Calculated properties

ωB97M-V/C-PCM//B3LYP-D4 predicts that the aqueous oxidation of the Si-Sb bond of SiH2(OH)-SbH2 (a cluster model of antimony-doped silicon) by H2O2 with NH3 (3 further explicit waters, etchant at 1 mol/L, its parts already together, multistep oxidation) (remark: this method missed its lab check) has a Gibbs free energy of the reactant complex relative to the separated reactants at 25 °C of 29.4 kJ/mol, a Gibbs energy of activation Δ‡G for TS1 measured from the isolated reactants (formation of the Si-O bond, 25 °C) of 58.6 kJ/mol, a relative free energy ΔG of the adduct IM1 at 25 °C (separated reactants taken as zero) of 25.4 kJ/mol, a ΔG(separated reactants → Int2) at 25 °C, with the bond cleaved and a new substituent on the central atom of 3.8 kJ/mol, a Gibbs energy of the third transition state relative to the separated reactants (Sb-O forms, O-O breaks and H transfer, 25 °C) of 26.9 kJ/mol and a ΔG of the product complex vs. separated reactants (25 °C) of -407.5 kJ/mol.
HSE06 predicts that the H_i–Al_Hf pair in hafnia (#29) (spin-1/2 center with charge -1 and roughly C1 symmetry) (remark: this charge is never the stable one; the electron may be partly the host's own) has a sum of Al atomic spin populations of 0.00 electrons, a sum of H atomic spin populations of 0.01 electrons, a sum of Hf atomic spin populations of 0.63 electrons and a sum of O atomic spin populations of 0.36 electrons.
r2SCAN predicts that Mn_Si in 3C-silicon carbide (#216) (spin magnetic moments of 2 and 3 μB in charge states +1 and 0, respectively) (remark: the carrier changes its orbital on the way; such barriers missed their lab check, and real ones can be far lower) has a non-radiative electron-capture barrier by Marcus theory, starting from charge state +1 of 0.06 eV, a classical barrier to hole trapping by the defect in charge state 0, from configuration-coordinate curves of 0.51 eV and a ΔEb for h⁺ capture (Marcus), initial charge state 0 of 0.38 eV.
r²SCAN+rVV10 gives the removal of one surface atom as SiHCl2(g) on Si(111), each top Si atom capped by one H, after adsorption of 1.7 HCl nm⁻² (lateral cell area of 1.15 nm²) (remark: not checked against measurements; a rebuilt layer, which a real surface needn't reach; an upper bound) a minimum removal energy over the sites sampled, any ligands coming from the surface of 2.99 eV.
RPBE//rev-vdW-DF2 predicts that CH3* on Ir(111) at an acac precoverage of 1.9 nm⁻² (1.61 nm² cell, acac: acetylacetonate) (remark: the same calculation in rev-vdW-DF2 missed its lab check on clean surfaces) has an adsorption energy E_ads (negative = bound) of -1.72 eV.
LAK on r²SCAN geometries predicts that an O atom (bonded to 2 In and 1 Ga; to 2 In and 2 Ga without the defect; 2.03 Å from the defect) at an O vacancy (charge 0; the missing O was bonded to 3 In and 1 Ga; nearest metals In at 2.0 Å, In at 2.1 Å, In at 2.1 Å, Ga at 2.3 Å and Ga at 4.0 Å) in amorphous In-Ga oxide (In:Ga = 2:1) (remark: such values missed their lab check; a learned potential made the glass; it may ionize in a larger cell) has an oxygen-17 quadrupolar coupling C_Q of 4.91 MHz.
HSE06 ΔSCF on r²SCAN geometries gives Ge on Al's site next to Mg on Al's site in α-Al2O3 (R-3c) (charge 0, atom: Ge with 6 O at 1.88 to 1.92 Å, part of the defect) (remark: such values missed their lab check) a ΔEB(Ge 2p) relative to Ge_Al (q = +1) of -0.56 eV.
ωB97M-V/C-PCM//B3LYP-D4 gives breaking of the SiH(OH)-SiH2 Si-Si bond of the cyclic cluster SiH(OH)(SiH2)5 by OH⁻ in water (amorphous silicon modelled as a ring cluster) (3 additional explicit H₂O, etchant at 1 mol L⁻¹, associative reaction path) (remark: this method missed its lab check) a Gibbs free energy of the reactant complex relative to the separated reactants at 25 °C of -14.8 kJ/mol, a Gibbs energy of activation Δ‡G for TS1 measured from the isolated reactants (formation of the Si-O bond, 25 °C) of 32.3 kJ/mol, a relative free energy ΔG of the adduct IM1 at 25 °C (separated reactants taken as zero) of 1.9 kJ/mol, a ΔG(TS2, Si–Si cleavage) vs. separated reactants at 25 °C of 3.2 kJ/mol, a ΔG(separated reactants → Int2) at 25 °C, with the bond cleaved and a new substituent on the central atom of -24.3 kJ/mol and a G_rel of the 3rd TS (H transfer, T = 25 °C, zero at separated reactants) of -12.3 kJ/mol.
r2SCAN gives Zr diffusion along the Σ3(111)[1-10] symmetric tilt GB in fcc Cu (remark: this method missed its lab check) an energy penalty for substitutional occupancy by Zr relative to its most stable state there of 0.00 eV and an energy of the Zr_Cu–v_Cu pair above the most favourable Zr configuration there of 0.81 eV.
r²SCAN+rVV10 predicts that polar orthorhombic (Pca21) Hf0.5Zr0.5O2 with Be on 3.12% of the cation sites and compensating vacancies on 1.56% of the O sites (polar-phase (001) in-plane lattice, ε∥ = 0%, this phase in its lowest-energy epitaxial orientation, single quasirandom Zr16Hf15BeO63 supercell) has an effective number of nearest neighbors of Be of 3.0, an average bond length of Be of 1.564 angstrom, an effective number of nearest neighbors of Hf of 6.7, an average bond length of Hf of 2.127 angstrom, an effective number of nearest neighbors of Zr of 6.6 and an average bond length of Zr of 2.142 angstrom.
rev-vdW-DF2 predicts that F elimination from adsorbed SiCl2F2 to adsorbed SiCl2F on Si-terminated ZrSi2(021) (lattice axes c < a < b) (remark: this method missed its lab check; DFT didn't follow the whole path) has an activation energy from the adsorbed reactant of 0.51 eV and a TS energy vs. gas-phase reactant of 0.21 eV.
LDA on rescaled PBEsol geometries predicts that the (501) surface of tungsten (#229) (unreconstructed (100) vicinal) (remark: not checked against measurements) has a work function Φ of 4.3 eV. Experiment gives W (bcc, Im-3m) a work function of 4.5 eV.
transition-state theory with Eckart tunneling on r²SCAN-D4//ωB97X-D3(BJ) gives the gas-phase reaction TaI5 + H2O2 → Ta(OOH)I4 + HI (remark: the same calculation in ωB97M-V missed its lab check on rates) a log10 of the high-pressure-limit rate constant (cm³ molecule⁻¹ s⁻¹) at 100 °C of -16.1, a log10 of the high-pressure-limit rate constant (cm³ molecule⁻¹ s⁻¹) at 200 °C of -15.8, a log10 of the high-pressure-limit rate constant (cm³ molecule⁻¹ s⁻¹) at 300 °C of -15.6 and a log10 of the high-pressure-limit rate constant (cm³ molecule⁻¹ s⁻¹) at 400 °C of -15.3.
HSE06 gives Nb_Mg in Mg3CdTe4 (#215) (chemically ordered alloy) (remark: spin-orbit coupling matters here, and is left out; less sure for a partly filled d or f shell; a charge may not be stable; the host's gap may be too narrow) an ε(2+/+) − Ev of 0.25 eV and an Ec − ε(2+/+) of 2.50 eV.
r2SCAN predicts that vacancy-mediated scandium diffusion in hafnium diboride (#191) (on the Hf sublattice, in a pair with one Hf vacancy) (remark: not checked against measurements; may not be converged with the cell's size) has a solute–vacancy binding energy (positive = attractive) of -0.20 eV.
HSE06 predicts that a Si dangling bond (backed by three O) near the interface of SiO2 on Si0.75Ge0.25(110) strained to Si (4.3 Å into the amorphous SiO2 from interface 2, total charge 0, reaction: Si-H + H2O → Si-OH + H2) (remark: one path at one site in one model; may include a change elsewhere in the stack; not checked against measurements) has a forward energy barrier of 0.89 eV, an energy of the transition state relative to the final state of 2.09 eV and a reaction energy, ΔE of -1.20 eV.
r²SCAN with HSE06 band edges predicts that Cd on Ta's site in Aurivillius-phase SrBi2Ta2O9 (Cmc21) (remark: the host's gap is unsure; the carriers probably lie mostly on the host's atoms) has an ε(+/0) − Ev of 0.80 eV, an Ec − ε(+/0) of 2.97 eV, an ε(0/3-) − Ev of 1.21 eV and an Ec − ε(0/3-) of 2.56 eV.
B3LYP-D4/C-PCM gives the second transition state of In-P bond breaking during aqueous etching of InP with H2SO4 (modeled by the In(OH)2(H2O)-PH2 cluster) (3 further explicit waters, etchant at 1 mol/L, its parts already together, a path on which the metal first binds the new group; at this point: In-O forms) an In–P(leaving group) distance of 2.570 angstrom, an absolute value of the imaginary frequency of 42 1/cm, a bond-forming In–O distance of 3.330 angstrom and an entering group–reaction centre–leaving group angle of 58 degrees.
HISS predicts that Ir_Ge in argutite (germania) (spin magnetic moments of 1 and 0 μB in charge states 0 and -1, respectively) (remark: such values missed their lab check) has a photon energy of vertical emission on electron capture at charge 0, if radiative of 0.92 eV, an optical ionization energy (vertical) for electron detrapping from charge -1 of 2.56 eV, a vertical emission energy for radiative capture of a hole by the defect in charge state -1 of 2.48 eV and an E_abs for hole photoemission to the valence band from q = 0 (vertical) of 4.11 eV.
ωB97M-V//ωB97X-D3(BJ) predicts that the gas-phase dissociative ionization e⁻ + Mg(SiMe3)2 → Mg(SiMe3)⁺ + SiMe3 + 2 e⁻ (remark: not checked against measurements) has a thermodynamic threshold energy at 0 K of 8.00 eV.
optB88-vdW//rev-vdW-DF2 predicts that the Rh(100)-mediated conversion of the BOC(CH3)(CHC(CH3)(O)) adsorbate to acetylacetonate and B adspecies (acac: acetylacetonate) (remark: the same calculation in rev-vdW-DF2 missed its lab check) has an activation energy from the adsorbed reactant of 1.16 eV.
PBEsol predicts that the band of the Mo-C stretch of CH3 bonded to Mo (one mode per cell) at the reacting site after the step O-MoCl4* + AlMe3 → O-MoMeCl3* + AlMe2Cl (earlier: MoCl5 binds at O-H and loses Cl as HCl) on α-cristobalite SiO2(101) with a single-silanol density of 4.9 nm⁻² (lateral cell size 1.6 nm²) (remark: the product may have lower forms) has a mean bond distance of the stretching bonds of 2.086 angstrom.
r²SCAN-D4/SMD//B3LYP-D4 with no outer waters and a literature proton hydration energy predicts that the aqueous-phase conversion of [Fe(C2H4NO2)(H2O)4]⁺ to [Fe(C2H4NO2)(OH)(H2O)3] with release of H⁺ (ligand, in any protonation state: glycinate) (remark: the same calculation in ωB97M-V/SMD missed its lab check; the method's mean absolute error on like measurements is 4.0 log units) has a −log Ka at 25 °C of 9.9.
r²SCAN+rVV10 gives a surface O atom (bonded to H and 2 La, and to Hf of the adsorbate; donating an H bond to O; 0.1 Å above the adsorbate-free surface's top heavy atom) beside the adsorbed product of the step O-H* + Hf(NEtMe)4 → O-Hf(NEtMe)3* + HNEtMe on hexagonal La2O3(0001) hydroxylated to 10.0 OH groups/nm² (coverage = 0.83/nm2) (remark: one of several forms of this termination; the surface is metastable, as it has a lower form; the product may have lower forms) a bonded O–H distance of 0.97 angstrom, a shortest O–La bond length of 2.54 angstrom, a longest O–La bond of 2.70 angstrom, an O–Hf bond length to the adsorbate of 2.19 angstrom and a H···O distance of the donated hydrogen bond of 2.19 angstrom.
optB88-vdW//rev-vdW-DF2 gives the reaction TaCp2(NH)* → TaCp2* + NH* on N-terminated ε-TaN(10-11) (remark: the same calculation in rev-vdW-DF2 missed its lab check) an activation energy from the adsorbed reactant of 0.84 eV.
transition-state theory on RPBE//r²SCAN+rVV10 gives the reaction O-H* + InMe3 → O-InMe2* + CH4 (first ligand exchange) on wurtzite ZnO(10-10), hydroxylated with 3.0 nm⁻² terminal OH, 3.0 nm⁻² bridging OH and 3.0 nm⁻² H2O (1.34 nm² slab cell) (remark: r2SCAN+rVV10 missed its lab check on barriers) a decadic logarithm of the rate per available site in 1/s, from the gas phase over the barrier, at 1 Torr and 100 °C of -8.8, a decadic logarithm of the rate per available site in 1/s, from the gas phase over the barrier, at 1 Torr and 200 °C of -6.9, a decadic logarithm of the rate per available site in 1/s, from the gas phase over the barrier, at 1 Torr and 300 °C of -5.7 and a decadic logarithm of the rate per available site in 1/s, from the gas phase over the barrier, at 1 Torr and 400 °C of -4.8.
HSE06 + transition-state theory with r²SCAN prefactors predicts that H at an interstitial site in amorphous In-Si oxide (In:Si = 14:1 at. ratio) (152-atom cell, configuration 3) (remark: a learned potential made the glass; the activation energy is too high, to judge by measurements on In-Ga-Zn oxides) has an Ea from an Arrhenius fit of the defect diffusivity over 100–400 °C, charge state +1 of 1.27 eV and a log10 of the frequency factor D0 for diffusion in cm²/s, charge +1, 100–400 °C of -1.2.
a mean-field microkinetic model on optB88-vdW//rev-vdW-DF2 (worse than guessing on published processes) predicts that Ru(10-15) substrate under thermal ALD of Ru (Ru(dmpd)2 dose, then O2, then H2) (doses: 10 Pa for 2 s then 100 Pa for 10 s then 100 Pa for 10 s, with 5 s purges, dmpd: 2,4-dimethylpentadienyl) (remark: this model missed its lab check; every site acts as a step edge in the model; the precursor already loosens a ligand as it lands; the model has no sink for the precursor's carbon, so any that stays limits growth; self-limited growth) has a net per-cycle Ru growth at 200 °C of 5.9 atoms/nm², a net per-cycle Ru growth at 300 °C of 2.4 atoms/nm² and a net per-cycle Ru growth at 400 °C of 1.1 atoms/nm².
RPBE//r²SCAN+rVV10 gives the reaction O-H* + TiCl4 → O-TiCl3* + HCl (first ligand exchange) on hydroxylated rutile SnO2(110), with 4.7 terminal OH and 4.7 bridging OH per nm² (1.29 nm² cell) (remark: not checked against measurements; includes a rearrangement after desorption; sensitive to the slab's thickness) a desorption energy E_des (gaseous product) of -0.31 eV.
r²SCAN ΔSCF on HSE06 geometries gives a Hf atom (bonded to 6 O at 1.95 to 2.32 Å; 3.4 Å from the defect's centre; 1.4 Å into the monoclinic HfO2 from the interface) at an O vacancy with added 2 H (charge +4; 0.1 Å into the amorphous SiO2 from the interface) in a stack of monoclinic HfO2(001) on amorphous SiO2 (remark: atoms' shifts narrowly missed their lab check; one small model of the interface; the passivant doesn't stay bonded at the defect; a final state kept from drawing electrons into an empty level; the frozen core made Hf's shifts 21% too large in test molecules) a Hf 4f core-level shift relative to the mean binding energy inside the defect-free monoclinic HfO2 of 1.88 eV.
HSE06 predicts that the Zn_Al–Ca_Al pair in w-aluminum nitride (charge -1, spin 1/2, about Cs symmetry, nucleus: Ca with 5 N at 2.18 to 2.89 Å, part of the defect, 2.19 Å from the atom with the most spin) (remark: the isotropic part lacks core polarization) has a ⁴³Ca Fermi contact coupling of -17.0 MHz and an anisotropic ⁴³Ca hyperfine constant b (A∥ = a + 2b) of -7.53 MHz.
PBEsol on HSE06 geometries gives the Mg_Ga–F_N pair in wurtzite gallium nitride (spin-1/2 center with charge 0 and roughly C1 symmetry) (remark: this charge is never the stable one) a sum of F atomic spin populations of 0.12 electrons, a sum of Ga atomic spin populations of 0.47 electrons, a sum of Mg atomic spin populations of 0.03 electrons and a sum of N atomic spin populations of 0.38 electrons.